## reaction cyclo[C(CH3)CH2CH2CH2CH]* → cyclo[C(CH3)CH2CH2CHCH]* + H* on Al-terminated D023-ZrAl3(110)
rev-vdW-DF2 results
remark: this method missed its lab check
activation barrier relative to the adsorbed reactant: 1.03 eV
transition-state level on the energy profile, with the gas-phase reactant as zero: 0.14 eV

## H-transfer step from adsorbed CHCOH to the Rh(100) surface, CHCOH* → CHCO* + H*
RPBE//rev-vdW-DF2 results
activation barrier relative to the adsorbed reactant: 1.14 eV
transition-state level on the energy profile, with the gas-phase reactant as zero: -1.95 eV

## MoF6(ads) → MoF5(ads) + F(ads) on Mo(321) at a CH3 precoverage of 5.4 nm⁻², simulation cell of 1.11 nm² in the surface plane
RPBE//rev-vdW-DF2 results
remark: it may split as it lands; further bonds break past the saddle
activation barrier relative to the adsorbed reactant: 0.00 eV

## reaction Ni(CH2CHCH2)(Cp)* → Ni(CH2CHCH)(Cp)* + H* on Ni/Si-terminated NiSi(111) precovered with 2.6 H per nm², simulation cell of 1.16 nm² in the surface plane
r2SCAN+rVV10//rev-vdW-DF2 results
remark: the same calculation in rev-vdW-DF2 missed its lab check on clean surfaces' barriers; the layer rearranges into a higher form than its reference, and a lower one may exist; the surface itself rearranges
activation barrier relative to the adsorbed reactant: 1.04 eV

## cyclo[CH(SiI)CHCHCHCH](ads) → C5H5(ads) + SiI(ads) over Si-terminated Mo5Si3 (110)
optB88-vdW//rev-vdW-DF2 results
remark: the same calculation in rev-vdW-DF2 missed its lab check; a bond is so stretched that an adsorbate may be little more than its pieces; the barrier may be far too high, as the path may not begin at the reactant's lowest pose
activation barrier relative to the adsorbed reactant: 0.58 eV

## dissociation of Al(N(CH3)2)F2* into Al(N(CH3)2)F* and F* on Al-terminated NiAl(100)
RPBE//rev-vdW-DF2 results
activation barrier relative to the adsorbed reactant: 0.42 eV
transition-state level on the energy profile, with the gas-phase reactant as zero: -1.60 eV

## surface reaction CH2NCCH* → CHCN* + CH2* on η2 CuAl(001) (Al/Cu termination, b < c < a setting)
RPBE//rev-vdW-DF2 results
activation barrier relative to the adsorbed reactant: 1.25 eV
transition-state level on the energy profile, with the gas-phase reactant as zero: -1.34 eV

## the reaction AlH2(Cp)* → AlH2* + (Cp)* on Al/Rh-terminated RhAl(110)
rev-vdW-DF2 results
remark: this method missed its lab check; an adsorbate's ring lies on the surface, and has nearly left its metal
activation barrier relative to the adsorbed reactant: 0.35 eV

## reaction Ti(CH2)(CH3)Cp2* → Ti(CH3)Cp2* + CH2* on Si/Ti-terminated Ti5Si3(0001)
optB88-vdW//rev-vdW-DF2 results
remark: the same calculation in rev-vdW-DF2 missed its lab check; a bond is so stretched that an adsorbate may be little more than its pieces; the program warned about an electronic state; an adsorbate's ring lies on the surface, and has nearly left its metal; the barrier may be far too high, as the path may not begin at the reactant's lowest pose
activation barrier relative to the adsorbed reactant: 0.77 eV

## bond-breaking step that turns adsorbed CH3CH2CCH into adsorbed CH3CH2CC plus hydrogen adatom on Co/Si-terminated CoSi2(110)
optB88-vdW//rev-vdW-DF2 results
remark: the same calculation in rev-vdW-DF2 missed its lab check
activation barrier relative to the adsorbed reactant: 1.82 eV
transition-state level on the energy profile, with the gas-phase reactant as zero: -0.74 eV

## the reaction Ru(EtCp)(dmpd)* → Ru(dmpd)* + (EtCp)* on Ru(10-15) precovered with 5.9 NH per nm², 1.69 nm² cell, dmpd: 2,4-dimethylpentadienyl
optB88-vdW//rev-vdW-DF2 results
remark: the same calculation in rev-vdW-DF2 missed its lab check on clean surfaces' barriers; the layer rearranges into a higher form than its reference, and a lower one may exist; the barrier may be far too high, as the path may not begin at the reactant's lowest pose; the saddle has no imaginary mode on a rigid slab; the search may have missed a lower arrangement of the layer
activation barrier relative to the adsorbed reactant: 0.46 eV

## the reaction SiH3OCH3* → CH3O* + SiH3* on Si-terminated HfSi(210) (axes b < c < a)
optB88-vdW//rev-vdW-DF2 results
remark: the same calculation in rev-vdW-DF2 missed its lab check
activation barrier relative to the adsorbed reactant: 0.24 eV
transition-state level on the energy profile, with the gas-phase reactant as zero: -1.40 eV